Crystal & Space group & System & Theory & Remark & net magnetic moment of the vacancy supercell relative to the pristine supercell [μB] \\
\hline
Cu$_{2}$O & Pn$\bar{3}$m & neutral O vacancy & r²SCAN & - & 0.00 \\
Sb$_{2}$AsTe & R$\bar{3}$m & neutral Sb vacancy & r²SCAN+rVV10 & - & 0.00 \\
TiMoN$_{2}$ & Pmmn & neutral N vacancy & r²SCAN & - & 0.00 \\
ordered AgIn$_{0.5}$Ga$_{0.5}$TeSe & C2 & neutral Te vacancy & r²SCAN+rVV10 & - & 0.00 \\
InGe$_{2}$Te$_{3}$ & Immm & neutral Te vacancy & r²SCAN+rVV10 & - & 0.00 \\
HfZr2N4 & Pnma & neutral N vacancy & r²SCAN & - & 0.60 \\
Ba$_{2}$SrTeO$_{6}$ & R$\bar{3}$ & neutral O vacancy & HSE & - & 0.00 \\
Nd$_{2}$InTe & Cmcm & neutral In vacancy & r²SCAN+rVV10 & 4f moments left out & 0.00 \\
Pt$_{2}$AlCrO$_{8}$ & Immm & neutral O vacancy & r²SCAN+U & - & -0.14 \\
ordered Hf$_{0.2}$Zr$_{0.8}$C & I4/mmm & neutral C vacancy & r²SCAN & - & 0.00 \\
CaFe$_{2}$Si$_{2}$ & I4/mmm & neutral Fe vacancy & r²SCAN & - & 2.07 \\
orthorhombic InVO$_{4}$ & - & neutral vanadium vacancy & r²SCAN & - & 1 \\
CsLaCdTe$_{3}$ & Cmcm & neutral Te vacancy & r²SCAN+rVV10 & - & 0.00 \\
K$_{2}$ZnGeTe$_{4}$ & I$\bar{4}$2m & neutral Te vacancy & r²SCAN+rVV10 & - & 0.00 \\
GdAuZn$_{2}$ & Cmcm & neutral Au vacancy & GGA-PBEsol & - & 0.12 \\
VMo$_{2}$O$_{6}$ & P4$_{2}$/mnm & neutral O vacancy & r²SCAN & - & 1.85 \\
ordered Mg$_{0.75}$Zn$_{0.25}$Se & P$\bar{4}$3m & neutral Se vacancy & r²SCAN & - & 0.00 \\
BaZn2O3 & Immm & neutral O vacancy & r²SCAN & - & 0.00 \\
siliceous ferrierite (SiO2) & Immm & neutral Si vacancy & r²SCAN & - & 0.00 \\
MgZrN$_{2}$ & I4$_{1}$/amd & neutral Mg vacancy & r²SCAN & - & 0.70 \\
CuHg$_{2}$InSe$_{4}$ & Pmn2$_{1}$ & neutral Cu vacancy & r²SCAN & - & 0.00 \\
Ba3SnN & P63/mmc & neutral N vacancy & r²SCAN & - & -4.83 \\
Cr$_{3}$Rh$_{7}$ & C2/m & neutral Rh vacancy & r²SCAN & - & 0.61 \\
NpTi$_{2}$O$_{6}$ & C2/m & neutral O vacancy & r²SCAN & - & 1.97 \\